DFT results

Mg2Sn3Se8 in P4332 by r2SCAN+rVV10 → volume 26 Å^3/atom